{"compound": "PbSnSSe", "space_group": "Pmm2, No. 25", "method": "PET-OMat-S (machine-learned potential)", "volume [Å³/atom]": 28.2}
{"compound": "WSnSe₄", "space_group": "Pmn2₁, No. 31", "system": "P = 1 GPa", "method": "rev-vdW-DF2", "volume [Å³/atom]": 23.8}